Calculated properties

CH3CH2OH* → CH2CH2OH* + H* on Mo(110) already carrying 1.7 × 10¹⁴ C6H6/cm², slab area 1.75 × 10⁻¹⁴ cm² per cell / harmonic transition-state theory on optB88-vdW//rev-vdW-DF2 (remark: the same calculation in rev-vdW-DF2 missed its lab check on clean surfaces' barriers) / log₁₀ of the forward rate constant kf (s⁻¹) at 200 °C 5.6 / log₁₀ of the forward rate constant kf (s⁻¹) at 300 °C 6.8 / log₁₀ of the forward rate constant kf (s⁻¹) at 400 °C 7.6 / common logarithm of the rate constant of the back reaction in s⁻¹ per site, at 300 °C and unit coverages 2.4
an N dangling bond (backed by three Ga) with added F near the interface of Al2O3 on GaN(0001), 1.2 Å into the GaN from interface 2, the N face, (000-1), of GaN against Al2O3 / DFT (r2SCAN) (remark: one site in one model; the site was built around H, so may be tight; a lower structure may be missing; not checked against measurements) / E_bind(F) referenced to F interstitial 5.1 Å deep in GaN, EF at valence-band maximum of GaN, positive for binding 2.80 eV
zircon-type hafnium silicate, La(Hf)-V(O) complex, most favourable atomic arrangement for each defect charge / DD-r²SCAN (remark: not checked against measurements) / lowest principal value of the elastic dipole tensor for q = +1, EF = E_VBM (positive = expansive) 17.1 eV / middle of the three eigenvalues of the elastic dipole P, charge state q = +1, Fermi level pinned at the VBM, P > 0 for expansion 18.2 eV / P_max(q = +1, EF = E_VBM), largest eigenvalue of the elastic dipole tensor (positive = expansion) 31.0 eV
amorphous Ga-Zn oxide (Ga:Zn = 1:2), Ga atom (bonded to 5 O at 1.83 to 2.28 Å), defect-free, quenched sample 6 / r²SCAN with semicore states (remark: such values missed their lab check; a learned potential made the glass; the sign means little, as η is near 1) / C_Q (e²qQ/h) of ⁷¹Ga 30.7 MHz
Al7BN8 [Cm], Re(B) defect, alloy with ordered site occupancies / hybrid DFT (HSE06) / zero-phonon line (ZPL) for hole capture at q = 0 2.87 eV / Franck–Condon relaxation energy on hole trapping by the 0 charge state 0.69 eV / average vibrational quantum for hole capture by a center of charge 0 85 meV / lower-bound Huang-Rhys factor for capture of a hole by the defect with charge 0 8.1 / classical hole capture barrier from the configuration coordinate diagram (initial charge 0) 1.72 eV / PL band maximum ħω_max for radiative capture of a VBM hole in charge state 0 2.18 eV
hydroxylated hexagonal La2O3(0001) (10.0 OH/nm²), Al atom (in AlClHO; bonded to O and Cl, and to 2 O of the surface) of the adsorbed product of the step O-AlMeCl* + H2O → O-AlCl(OH)* + CH4 (earlier: AlMe2Cl monomer binds at O-H and loses Me as CH4), surface concentration Γ = 0.83 nm⁻² / HSE06 ΔSCF on r²SCAN+rVV10 geometries (remark: its lab check passed, but had no case like this; one of several forms of this termination; the surface is metastable, as it has a lower form; its calibration, in a metal, may not carry over; the product may have lower forms; a little less sure, as it converged slowly) / BE(Al 2p3/2) relative to E_vac of the surface prior to adsorption (single-line experimental calibration) 77.42 eV
reaction AlH3(N(CH3)3)* → AlH2(N(CH3)3)* + H* on Al-terminated Al3Ta(110) precovered with 17.2 Al per nm², slab area 1.4 × 10⁻¹⁴ cm² per cell / r²SCAN+rVV10//rev-vdW-DF2 (remark: the same calculation in rev-vdW-DF2 missed its lab check on clean surfaces' barriers) / activation energy from the adsorbed reactant 0.32 eV / transition-state energy relative to the gas-phase reactant -0.71 eV
isolated V atom on free-standing monolayer 1H-MoS2 with one Nb-for-Mo substitution, TS for passing through the sheet / r²SCAN+rVV10 / perpendicular distance from the mid-plane of the sheet 0.54 angstrom / net atomic charge of V from Bader analysis 1.12 e / Hirshfeld spin population of V, N↑ − N↓ 0.19 μB / total magnetic moment 0.0 μB / shortest V-S distance 2.18 angstrom / shortest V-Mo distance 2.22 angstrom
Y2Si2O7 (amorphous), reaction Si-O + NH3 → Si-NH2 + H-O of one molecule with one Si-O bond, at one 1.65 Å bond picked for a low product, with the attacked Si bonded to 4 O, and the leaving O to 1 Si and 2 Y at angles of 92° and 122° to the bond, before the molecule comes / r²SCAN+rVV10 (remark: a learned potential made the glass) / partial charge of the attacked silicon from Bader analysis 3.20 e / Bader effective charge of the departing O atom -1.57 e
a-In–Ga–Zn–O with cation ratio In:Ga:Zn = 2:1:3, O atom (bonded to 2 In and 2 Zn at 1.96 to 2.20 Å), quenched sample no. 5, free of defects / LAK on r²SCAN geometries (remark: such values missed their lab check; a learned potential made the glass) / nuclear quadrupole coupling constant C_Q of ¹⁷O -2.28 MHz
amorphous InGaZnO4 with 6.9 OH per nm², N atom (in C7H11NZr; bonded to 2 C and Zr, and to Ga of the surface) of the adsorbed product of the step O-H* + O-Zr(C5H5)(NMe2)2* → (O)2Zr(C5H5)(NMe2)* + HNMe2 (earlier: ZrCp(NMe2)3 binds at O-H and loses NMe2 as HNMe2), coverage 0.86 per nm² / r²SCAN on r²SCAN+rVV10 geometries (remark: one small patch, and a learned potential made the glass; the surface is metastable, as it has a lower form; the product may have lower forms) / Bader atomic charge q(N) in the electronic ground state -1.28 e / Bader charge of N with the core hole (hole charge included) -1.19 e / ΔN_Bader of the adsorbate (core-hole state minus ground state, overestimates charge transfer) 0.31
RuAl (ruthenium aluminide) [Pm-3m], random substitution of ruthenium by magnesium, c = 6.1/100 per lattice site, or 12% relative to Ru sites only / DFT (PBEsol) / typical nearest-neighbor distance d(Mg–Mg) 3.83 angstrom / typical distance d(Mg–Ru) to the closest Ru atom 2.84 angstrom / typical distance d(Mg–Al) to the closest Al atom 2.68 angstrom / typical nearest-neighbor distance d(Ru–Ru) 2.97 angstrom / typical distance d(Ru–Al) to the closest Al atom 2.51 angstrom / typical nearest-neighbor distance d(Al–Al) 2.84 angstrom
extra silver atom in sp² amorphous BN, defect charge +1, EF at mid-gap, mean over cells (lowest-energy site in each) / DFT (r2SCAN) (remark: not checked against measurements; the glass is a bond-switching model; the glass settled further in some cells) / dissolution energy relative to bulk Ag 1.27 eV / incorporation energy relative to an isolated Ag atom -1.60 eV
the reaction Cu(hfac)(vtms)* → Cu(vtms)* + hfac* on Al/Cu-terminated η2-CuAl(001) (axes b < c < a), hfac: hexafluoroacetylacetonate, vtms: vinyltrimethylsilane, SiC5H12 / optB88-vdW//rev-vdW-DF2 (remark: the same calculation in rev-vdW-DF2 missed its lab check; it probably has a faster way to split) / activation energy from the adsorbed reactant 0.26 eV / transition-state energy relative to the gas-phase reactant -3.81 eV
GaAs [F-43m], O on As's site at the As core of the perfect 60° dislocation, Burgers vector 1/2⟨110⟩, line along ⟨110⟩, glide plane (111), core structure: glide set, with a 5/7 ring and a single period, one defect per 16.0 Å of line / DFT (r2SCAN) (remark: not checked against measurements) / bulk defect level (+1/-1) above Ev 0.72 eV
amorphous InGaO_x (In/Ga = 1/2), O atom (bonded to 1 In and 2 Ga; 3.40 Å from the defect) at an O vacancy (charge +2; the missing O was bonded to 1 In and 2 Ga; nearest metals In at 2.4 Å, Ga at 2.5 Å, Ga at 2.6 Å, Ga at 2.8 Å and Ga at 3.2 Å) / HSE06 on r²SCAN geometries (remark: such values missed their lab check; a learned potential made the glass; includes a lasting rearrangement of the glass) / nuclear quadrupole coupling constant C_Q of ¹⁷O 2.33 MHz
gaseous Sn(CH2SiMe3)Cl3, name: trichloro(trimethylsilylmethyl)tin / G0W0@ωB97X-D3(BJ)//ωB97X-D3(BJ) (remark: not checked against measurements) / EB of occupied level 2 (numbered from the HOMO, degenerate levels grouped) 11.3 eV / EB of occupied level 3 (numbered from the HOMO, degenerate levels grouped) 11.7 eV / EB of occupied level 4 (numbered from the HOMO, degenerate levels grouped) 12.1 eV / EB of occupied level 5 (numbered from the HOMO, degenerate levels grouped) 13.0 eV / EB of occupied level 6 (numbered from the HOMO, degenerate levels grouped) 13.4 eV / EB of occupied level 7 (numbered from the HOMO, degenerate levels grouped) 14.0 eV
gaseous SeMe(NCO), name: (isocyanato)(methyl)selenium / binary-encounter-Bethe (BEB) theory on G0W0 levels//ωB97X-D3(BJ) (remark: not checked against measurements) / electron energy at the peak of the ionisation cross section 76 eV
rearranged bare monoclinic HfO2(001) after adsorption of 11.4 HBr/nm², removal of one surface atom as H2O(g), periodic surface cell, 1.05 nm² in area / r²SCAN+rVV10 (remark: not checked against measurements; a rebuilt layer, which a real surface needn't reach; an upper bound) / minimum removal energy over the sites sampled, any ligands coming from the surface 1.21 eV
α-cristobalite SiO2(101) slab bearing 4.9 single silanols (≡Si-OH) per square nanometer of surface, band of the torsion of OH bonded to Si (one mode per cell) at the reacting site after the step Hf-O-H* + HfCl4 → Hf-O-HfCl3* + HCl (earlier: HfCl4 binds at O-H and loses Cl as HCl, then H2O replaces the grafted group's Cl with OH, releasing HCl (three times)), computational cell 1.6 nm² in area / rev-vdW-DF2 (remark: not checked against measurements; the product may have lower forms; less sure, as it couples to atoms that were held) / integrated IR absorption intensity per cell, polarised along the surface normal 0.3 km/mol
CH2CH on the mixed silicon/titanium-terminated Ti5Si3 (0001) surface / r²SCAN+rVV10//rev-vdW-DF2 (remark: the same calculation in rev-vdW-DF2 missed its lab check; run without spin, with rev-vdW-DF2's change with spin added; the program warned about an electronic state; some starts fell apart, so it may be short-lived) / ΔE_form (ref. CH4(g) and H2(g)) 0.84 eV
the reaction AlF* → Al* + F* on Al-terminated Ni2Al3(10-11) / optB88-vdW//rev-vdW-DF2 (remark: the same calculation in rev-vdW-DF2 missed its lab check) / activation energy from the adsorbed reactant 0.59 eV / transition-state energy relative to the gas-phase reactant -1.40 eV
post-reaction complex of the ligand exchange SiH2I2 + Al(C2H5)3 → SiH2ICH2CH3 + Al(C2H5)2I in the gas phase, singlet spin state / PW6B95-D3(BJ)//ωB97X-D3(BJ) (remark: not checked against measurements) / 298 K enthalpy referenced to the isolated reactants -153.7 kJ mol⁻¹
cubic indium oxide, V(In)-V(O) complex, indium site having 6 oxygen neighbours, mean distance 2.19 Å, excess of spin-up over spin-down worth 1 μB at charge 0 and 0 μB at charge -1 / HISS (remark: one charge is never the lowest (negative U); the host also self-traps holes; such values missed their lab check) / PL band width W(0 K) for hole capture by the -1 state 0.49 eV
rhombohedral LaAlO3 [R-3c], vacancy of Al, net spin 2 μB at charge +1 and 1 μB at charge 0, in a metastable form at charge 0 / hybrid DFT (HSE06) (remark: the same atoms are lower as another defect; such values missed their lab check) / reorganization energy in charge state +1, from the optimized geometry of charge state 0 0.96 eV / Huang–Rhys factor in charge state +1, starting from the geometry of charge state 0 31 / energy of the effective phonon mode at charge +1, 1D configuration coordinate for the +1/0 transition 24 meV / reorganization energy in charge state 0, from the optimized geometry of charge state +1 1.56 eV / Huang–Rhys factor in charge state 0, starting from the geometry of charge state +1 49 / energy of the effective phonon mode at charge 0, 1D configuration coordinate for the +1/0 transition 28 meV
HfN (hafnium nitride) [Fm-3m], P bound to the N vacancy, P adjacent to 6 Hf / r²SCAN+rVV10 on rescaled r²SCAN geometries (remark: not checked against measurements; the small cell strains the interstitial, raising its energy) / ZPE-uncorrected E_bind(P_i–vacancy) with attraction taken as positive 5.93 eV / trapping energy of interstitial phosphorus at the vacancy (positive if trapping is favourable, including r2SCAN zero-point energy) 5.93 eV
Al2SbAs [P-4m2], W(i) defect, atomically ordered alloy, growth limit most favourable to defect formation, tungsten chemical potential of 0 eV measured from the element / r²SCAN+rVV10 with HSE06 band edges (remark: a lower state may be missing; an unsure finite-size correction; not checked against measurements) / formation energy in the +3 charge state with the Fermi level at the valence band maximum 2.85 eV
gaseous RuCpH(CO)2, name: dicarbonyl(cyclopentadienyl)hydridoruthenium / binary-encounter-Bethe (BEB) theory on G0W0 levels//ωB97X-D3(BJ) (remark: not checked against measurements) / peak total electron-impact ionisation cross-section 24.0 Å² / electron energy at the peak of the ionisation cross section 78 eV
alpha-SnO [P4/nmm], N on O's site next to interstitial H, charge 0, C1 but nearly Cs symmetry / HSE06 at r²SCAN's lattice / N–H bond length at the defect 1.022 angstrom
gas-phase Br/N(CH3)2 exchange between NbBr5 and Al(N(CH3)2)3 yielding Nb(N(CH3)2)Br4 and Al(N(CH3)2)2Br / ωB97M-V//ωB97X-D3(BJ) / Eckart κ(T) for the highest transition state at T = 100 °C 1 / Eckart κ(T) for the highest transition state at T = 200 °C 1 / Eckart κ(T) for the highest transition state at T = 300 °C 1 / Eckart κ(T) for the highest transition state at T = 400 °C 1
near-interfacial V_O in an amorphous La2O3/HfO2 bilayer, both layers amorphous, 1.3 Å into the amorphous HfO2 from interface 1, total charge +1, reaction: H in the O vacancy → the vacancy + H on a nearby anion / DFT (r2SCAN) (remark: one path at one site in one model; the products have a lower arrangement; not checked against measurements) / Ea,rev 0.42 eV / reaction energy 2.07 eV
monolayer Ga2SeTe2 in the α-In2Se3 structure with atomic sequence Te–Ga–Se–Ga–Te from bottom to top, in a form with sixfold metals and the middle anion centred (AbCaB), on its own relaxed lattice / DFT (r2SCAN) (remark: not checked against measurements; the gap closes away from the polar form, so it's sensitive to the k-mesh; the polar form is unstable) / energy measured from that of the polar configuration 673.56 meV per 5-atom cell